Calculated properties

- T2-MgAl2C2, (0001) surface plane, terminated by Al over C, from the bulk band edges: r2SCAN electron affinity χ 1.71 eV